DFT results

crystal  system  functional  remark  result
bare TiN(100) surface  bis(ethylcyclopentadienyl)ruthenium adsorbed on a full inhibitor layer of benzaldehyde (bound by benzaldehyde → benzaldehyde*; 2.2 per nm²), less one molecule per cell,, 1.78 nm² cell, gas at 10 Pa  transition-state theory on rev-vdW-DF2//r2SCAN+rVV10  not checked against measurements; with estimated vibrations  log10 of the equilibrium fractional coverage by the intact molecule at 250 °C, ignoring reactions -2.1
clean (110) surface of tungsten  dicarbonyl(methylcyclopentadienyl)(nitrosyl)molybdenum adsorbed on a full inhibitor layer of butanethiol (bound by BuSH → C4H9S* + ½ H2; 6.1 per nm²), 1.48 nm² cell, gas at 10 Pa  transition-state theory on optB88-vdW//r2SCAN+rVV10  not checked against measurements; with estimated vibrations  log10 of the equilibrium fractional coverage by the intact molecule at 250 °C, ignoring reactions -9.3
amorphous HfO2 with 6.7 OH/nm²  tetrakis(dimethylamido)hafnium adsorbed on a full inhibitor layer of CF3C2H4SH (bound by CF3C2H4SH + OH* → C3H4SF3* + H2O; 3.3 per nm²), 1.19 nm² cell, gas at 10 Pa  transition-state theory on ωB97M-V//r2SCAN+rVV10  not checked against measurements; one patch of a glass that a learned potential made; with estimated vibrations  log10 of the equilibrium fractional coverage by the intact molecule at 250 °C, ignoring reactions -7.5
amorphous SiO2 with 4.1 OH/nm²  MoO2Cl2 adsorbed on a full inhibitor layer of phenol (bound by phenol + OH* → C6H5O* + H2O; 4.1 per nm²), 1.45 nm² cell, gas at 10 Pa  transition-state theory on rev-vdW-DF2//r2SCAN+rVV10  not checked against measurements; one patch of a glass that a learned potential made; the slab has a lower form; with estimated vibrations  log10 of the equilibrium fractional coverage by the intact molecule at 400 °C, ignoring reactions -10.5
bare a-Al2O3  tricarbonyl(2,3-dimethylbutadiene)ruthenium adsorbed, 1.11 nm² cell, gas at 10 Pa  transition-state theory on rev-vdW-DF2//r2SCAN+rVV10  this method missed its lab check on desorption; one patch of a glass that a learned potential made  log10 of the equilibrium fractional coverage by the intact molecule at 250 °C, ignoring reactions -6.1
clean (111) surface of copper  HfI4 adsorbed on a full inhibitor layer of butylphosphonic acid (bound by BuPO3H2 → PC4H10O3* + ½ H2; 5.4 per nm²), 1.48 nm² cell, gas at 10 Pa  transition-state theory on r2SCAN+rVV10  not checked against measurements; with estimated vibrations  log10 of the equilibrium fractional coverage by the intact molecule at 250 °C, ignoring reactions -11.3
clean (0001) surface of ruthenium  H2O adsorbed on a full inhibitor layer of 2,2,6,6-tetramethyl-3,5-heptanedione (enol) (bound by Hthd → C11H19O2* + ½ H2; 1.9 per nm²), 1.57 nm² cell, gas at 10 Pa  transition-state theory on r2SCAN+rVV10  this method missed its lab check on layers' densities and losses; the reference surface relaxed to a lower form  log10 of the equilibrium fractional coverage by the intact molecule at 250 °C, ignoring reactions -0.2
clean (111) face of CoSi2 exposing a Si-Co-Si triple layer  tetrakis(dimethylamido)hafnium adsorbed on a full inhibitor layer of aniline (bound by aniline → C6H6N* + H*; 3.6 per nm²), 1.10 nm² cell, gas at 10 Pa  transition-state theory on rev-vdW-DF2//r2SCAN+rVV10  not checked against measurements; with estimated vibrations  log10 of the equilibrium fractional coverage by the intact molecule at 250 °C, ignoring reactions -9.9
OH- and H-passivated Si(100)-(2×1) with one of each on every dimer and the OH groups lined up on a single side of the row  tricarbonyl(trimethylenemethane)ruthenium adsorbed on a full inhibitor layer of (dimethylamino)trimethylsilane (bound by SiMe3(NMe2) + H* → SiC3H9* + C2H7N; 3.4 per nm²), less one molecule per cell,, 1.18 nm² cell, gas at 10 Pa  transition-state theory on rev-vdW-DF2//r2SCAN+rVV10  not checked against measurements; with estimated vibrations  log10 of the equilibrium fractional coverage by the intact molecule at 250 °C, ignoring reactions -7.8
amorphous MoO3 with 4.1 OH per nm² (a model of molybdenum's native oxide)  MoO2Cl2 adsorbed on a full inhibitor layer of acetic acid (bound by AcOH + OH* → C2H3O2* + H2O; 4.1 per nm²), less one molecule per cell,, 1.46 nm² cell, gas at 10 Pa  transition-state theory on HSE06-D3(BJ)//r2SCAN+rVV10  not checked against measurements; a structure isn't fully relaxed; one patch of a glass that a learned potential made; the reference layer relaxed to a lower form; with estimated vibrations  log10 of the equilibrium fractional coverage by the intact molecule at 400 °C, ignoring reactions -9.1
clean (110) surface of molybdenum  tricarbonyl(trimethylenemethane)ruthenium adsorbed on a full inhibitor layer of acetic acid (bound by AcOH → C2H3O* + O* + ½ H2; 3.9 per nm²), less one molecule per cell,, 1.54 nm² cell, gas at 10 Pa  transition-state theory on rev-vdW-DF2//r2SCAN+rVV10  not checked against measurements; it binds more strongly between the inhibitors; rates may be too high at low temperature; with estimated vibrations  log10 of the equilibrium fractional coverage by the intact molecule at 250 °C, ignoring reactions -10.1
disordered RuO2 adlayer on Ru(0001) with surface OH coverage of 3.8 per nm² (model of native RuOx on Ru)  MoCl5 adsorbed on a full inhibitor layer of 3-hexyne (bound by hexyne → C6H10*; 0.6 per nm²), 1.57 nm² cell, gas at 10 Pa  transition-state theory on r2SCAN+rVV10  not checked against measurements; its electronic state is in doubt; one patch of a glass that a learned potential made; with estimated vibrations  log10 of the equilibrium fractional coverage by the intact molecule at 400 °C, ignoring reactions 0.0
β-Si3N4(0001) with 6.0 OH and 6.0 NH per nm², carrying the product of O-H* + Mo(PhEt)2 → O-Mo(PhEt)(PhEt·H)*  H2 adsorbed, 1.50 nm² cell, gas at 10 Pa  transition-state theory on ωB97M-V//r2SCAN+rVV10  not checked against measurements; the reference surface relaxed to a lower form; the slab has a lower form  log10 of the equilibrium fractional coverage by the intact molecule at 250 °C, ignoring reactions -7.6